r2SCAN predicts that a threefold-coordinated C atom with one dangling bond and three Si neighbours, near the interface between SiO2 and the polar (0001) and (000-1) faces of 4H-SiC (model no. 4) (depth 0.9 Å in the 4H-SiC, SiO2 on C-face (000-1), interface 2) (remark: one site in one model; the same calculation in HSE06 failed its lab check) has a position of the 0/-1 charge transition level relative to the valence-band maximum of 4H-SiC of 1.31 eV.